Simulation summary

Sc2S2Te in Immm
functional: TASK
electron effective mass: 0.87 electron masses